Crystal & Case & Theory & Adsorption energy ΔE$_{ads}$ of H at the random-phase approximation (RPA) level [eV] \\
\hline
zinc blende GeSi(110) surface & sites: 1 & RPA, on RPBE's structures & -0.58 \\